{"compound": "transition state of the gas-phase reaction Ru(dmpd)2 + Si(NH2)4 → Ru(NHSi(NH2)3)(dmpd) + Hdmpd", "system": "singlet path; second reactant: a molecular model of an amino group; surface modeled: silicon nitride; Hdmpd: 2,4-dimethyl-1,3-pentadiene, dmpd: 2,4-dimethylpentadienyl", "method": "ωB97X-D3(BJ)", "unsigned imaginary frequency νi [1/cm]": 1125, "Hirshfeld fragment charge (first reactant) [e]": 0.10}
{"compound": "bare Cu(111)", "system": "full inhibitor layer of thiophene (bound by thiophene → C4H3S* + ½ H2), 1.48 nm² cell, 4.7 molecules per nm²", "method": "RPBE//r²SCAN+rVV10", "remark": "r2SCAN+rVV10 missed its lab check on layers' densities and losses; the full layer is unfavourable at 200 °C and 100 Pa", "average energy change of the reaction per molecule [eV]": 1.26, "reaction energy for refilling the vacancy left by the most weakly bound molecule [eV]": 1.80}
{"compound": "molybdenum disilicide", "space_group": "No. 139", "system": "Mo interstitial", "method": "r²SCAN + dilute-defect thermodynamics", "remark": "not checked against measurements; a host atom left its site as it relaxed; may not be converged with the cell's size", "low-T effective defect formation energy, E_f^eff, for the on-stoichiometry crystal [eV]": 8.99}
{"compound": "pristine tungsten (110) surface", "system": "one impact of a neutral 35 eV Ar atom, normally incident, aimed 0.87 Å from a top-layer W atom and 0.84 Å from one 2.1 Å deep, substrate temperature 0 K, depths relative to the highest substrate atom, negative above it", "method": "r²SCAN molecular dynamics", "remark": "one trajectory, not a mean", "kinetic energy of the target slab 29 fs into the simulation [eV]": 6.01, "kinetic energy of the target slab 36.6 fs into the simulation [eV]": 9.97, "kinetic energy of the target slab 51.9 fs into the simulation [eV]": 9.01, "kinetic energy of the target slab 65.2 fs into the simulation [eV]": 7.15, "kinetic energy of the target slab 71.8 fs into the simulation [eV]": 7.35, "kinetic energy of the target slab 84.8 fs into the simulation [eV]": 6.17}
{"compound": "gas-phase dissociation Al(vinyl)Cl⁻ → Al(vinyl) + Cl⁻", "method": "ωB97M-V//ωB97X-D3(BJ)", "remark": "not checked against measurements", "dissociation energy at 0 K [eV]": 1.62}
{"compound": "Si(100)-(2×1), with one OH and one H on each dimer, and every OH on the same side of the row", "system": "reaction O-[C3H9Si]* + Ru(EtCp)2 → O-Ru(EtCp)* + [C3H9Si]EtCp (Ru(EtCp)2 = bis(ethylcyclopentadienyl)ruthenium) at a full inhibitor layer of (dimethylamino)trimethylsilane (bound by SiMe3(NMe2) + H* → SiC3H9* + C2H7N; 3.4 per nm²), 1.18 nm² cell", "method": "r²SCAN+rVV10", "remark": "not checked against measurements; from a constrained structure, not a true saddle", "TS energy relative to separated reactants [eV]": 6.12}
{"compound": "intermediate minimum on the potential energy surface for the gas-phase oxidative addition Ni(PF3)3 + H2 → NiH2(PF3)3", "system": "singlet state, old and new bonds both present", "method": "PW6B95-D3(BJ)//ωB97X-D3(BJ)", "remark": "not checked against measurements", "ΔH_298 with respect to the isolated reactants [kJ mol⁻¹]": -38.3}
{"compound": "crystalline Mn(SiCl3)(CO)5", "system": "molecular crystal, sp. gr. P21/c, Z(primitive) = 8", "method": "rev-vdW-DF2", "mass density [g/cm3]": 2.002, "unit cell dimension along the unique axis [angstrom]": 12.613, "lowest non-acoustic phonon frequency at the Gamma point [1/cm]": 22}
{"compound": "hydroxylated w-ZnO(0001) with 5.6 bridging OH nm⁻²", "system": "reaction MoO2Cl2 → MoO2Cl* + Cl*, at a gas pressure of 10 Pa, in a 1.08 nm² simulation cell", "method": "transition-state theory on HSE06-D3(BJ)//r²SCAN+rVV10", "remark": "r2SCAN+rVV10 missed its lab check on sticking probabilities; a higher saddle may lie on the way; a lower path may exist; other bonds change too; the polar slab has an unscreened field", "log10(k_−1/s⁻¹) for the reverse step at 250 °C": 10.2}
{"compound": "amorphous In-Ga-Zn oxide (In:Ga:Zn = 1:4:1)", "system": "metal with a share of the trapped electrons at interstitial H (charge -1; with two electrons trapped on metals)", "method": "r²SCAN", "remark": "such values missed their lab check, which had only other elements; a learned potential made the glass; some sites may ionize in a larger cell; most sites include a lasting rearrangement of the glass; most sites are probably less stable than at charge +1", "site-averaged magnitude of C_Q for ¹¹⁵In (9 sites with In in that position) [MHz]": 327, "magnitude of the ¹¹⁵In NQCC C_Q, lowest of 9 In-occupied sites [MHz]": 171, "maximum magnitude of the ¹¹⁵In quadrupolar coupling constant C_Q over 9 In sites [MHz]": 496, "site-to-site variation in the absolute ¹¹⁵In quadrupole coupling constant C_Q (1σ, 9 indium sites) [MHz]": 97}
{"compound": "third transition state in the aqueous cleavage of the Si-O bond of Si(OH)F2-OSiH3 (a cluster model of SiO2) by water (helped by H2SO4)", "system": "3 further explicit waters, etchant at 1 mol/L, its parts already together, associative path; at this point: Si-O breaks", "method": "B3LYP-D4/C-PCM", "d(Si–O) for the bond to the leaving group [angstrom]": 2.237, "imag. freq. (abs. value) [1/cm]": 160}
{"compound": "hydroxylated monoclinic HfO2(-111), with 2.3 terminal OH and 2.3 bridging OH per nm²", "system": "surface Hf atom (bonded to 6 O, and to Cl of the adsorbate; 1.6 Å below the adsorbate-free surface's top heavy atom; one of 2 alike) beside the adsorbed product of the step O-H* + SiCl4 → O-SiCl3* + HCl, coverage 0.76 per nm²", "method": "r²SCAN ΔSCF on r²SCAN+rVV10 geometries", "remark": "its lab check passed, but had no case like this; its calibration, in a metal, may not carry over; the product may have lower forms; less sure for a transition metal in a compound", "Hf 4f7/2 binding energy (referenced to the vacuum level of the adsorbate-free surface, calibrated to one measured line) [eV]": 21.57}